r2SCAN+rVV10 gives monoclinic Cu2BeGeSe3S [Cm] a mixing energy relative to BeCu2GeS4 and BeCu2GeSe4 in the I-42m structure of 3.672 meV atom⁻¹. r2SCAN+rVV10 gives monoclinic Cu2BeGeSe2S2 [C2] a mixing energy relative to BeCu2GeS4 and BeCu2GeSe4 in the I-42m structure of 3.574 meV atom⁻¹.